Simulation summary

VWGe2Si2 (C2/m, No. 12) by HSE06 hybrid DFT -> calculated band gap 0.00 eV
YCu2GeSi (I4mm) by PET-OMat-S (machine-learned potential) -> bulk modulus 108 GPa
Zr2AlN (R-3m, No. 166), in the Ti2AlN lattice by DFT (PBEsol) -> resistivity from phonons at 300 K (in the basal plane) 18.26 μΩ cm, resistivity from phonons at 300 K (along c) 28.43 μΩ cm, electron-phonon coupling constant λ 0.390, electrons' mean free path at 300 K 8.628 nm
SnGeSi6 (Pmm2) by DFT (PBEsol) (remark: without LO-TO splitting) -> highest zone-center phonon 477 cm⁻¹